Computed values

CaMnBi₂ (#129) was studied in r2SCAN+rVV10, where its magnetization M equals 0.00 Bohr magnetons per atom.